Q: What does ωB97X-D3(BJ) give for gaseous MgCl(NEtMe)⁺ (doublet, cation of: chloro(ethylmethylamido)magnesium)?
A: The Mg–Cl distance is 2.135 Å, the Mg–N distance is 2.047 Å and the Cl-Mg-N bond angle is 173 degrees.

Q: What does ωB97M-V//ωB97X-D3(BJ) give for the vapor-phase conversion of SiH(CH3)3 and SiCl(CH3)3 into SiHCl(CH3)2 and Si(CH3)4 by exchange of ligands?
A: The Eckart tunneling correction factor for the highest transition state at 100 °C is 1, the Eckart tunneling correction factor for the highest transition state at 200 °C is 1, the Eckart tunneling correction factor for the highest transition state at 300 °C is 1 and the Eckart tunneling correction factor for the highest transition state at 400 °C is 1.